Computed values

a hydrogen-like model (on r²SCAN's band mass) gives a Li substitutional on Zn in ordered ZnSn0.5Si0.5P2 (space group I-4) (remark: a hydrogen-like estimate) a deepest defect level measured from the nearest band edge of 0.04 eV and an acceptor ionization energy of 0.04 eV.